Computed values

r2SCAN run on MoHfCN (space group P3m1) finished: lattice parameter along the a axis = 3.041 angstrom, lattice parameter c = 11.35 angstrom, mass per unit volume = 10.98 g/cm³, average nearest-neighbor distance = 2.223 angstrom